With HSE06, we obtain for Mg2C3 (Pnnm) an enthalpy of formation of 0.16 eV/atom. Measurements on it find a formation enthalpy of 79.5 kJ/mol, or 0.165 eV/atom (298 K).